Simulation summary

compound & symmetry & case & observed & method & theoretical electronic band gap [eV] \\
\hline
Ge2Bi2Se5 & R3m & - & - & HSEsol & 0.2 \\
VNICl3 & P-1 & - & - & HSE06+D3(BJ) & 2.4 \\
GaAl5N3As3 & P3m1 & lattice fixed to that of GaAl5N3P3 & - & DFT-HSE06 & 0.0 \\
CuAgCoBr4 & I-4 & - & - & DFT-PBEsol & 0.5 \\
ordered CsK0.5Rb0.5PtC2 & Cm & biaxially strained by -1% in the (010) plane & - & GLLB-SC & 2.7 \\
Pb2AlTaO6 & Fm-3m & under 6 GPa pressure & - & DFT-r2SCAN & 3.2 \\
NaRuF6 & R-3 & +1% biaxial strain in (0001), no Poisson relaxation & - & r2SCANh & 3.3 \\
Y3AsBi2 & P-3m1 & on the lattice of Y3PBi2 & - & DFT-HSE06 & 0.0 \\
silicon monotelluride (SiTe) & Cmc2_1 & -3% biaxial strain in (010), no Poisson relaxation & unstrained SiTe (amorphous): optical gap = 1.24 eV (mobility edge to mobility edge transition, pump-probe reflectivity) & HSE06+D3(BJ) & 1.0 \\
KAs & Cmcm & - & - & DFT-HSE06 & 0.0 \\
TaW3Ni2 & Fmm2 & - & - & DFT-HSE06 & 0.0 \\
ordered Hf0.2Ti0.8S0.8Se1.2 & P3m1 & -2.4% uniaxial deformation along [1-100] & - & HISS+SOC & 0.0 \\
Sr3Bi2Se6 & R-3m & - & - & DFT (LDA) & 0.6 \\
theta-tantalum mononitride & P-6m2 & biaxially strained by +1.5% in the (10-10) plane & unstrained TaN (ε, hexagonal B35): band gap = 0 eV (a metal, no gap) & DFT-PBEsol & 0.0 \\
Rb2HfCl4Br2 & I4/mmm & - & - & DFT-HSE06 & 5.0 \\
Gd3RbTl2S6 & C2/m & - & - & DFT-HSE06 & 2.4 \\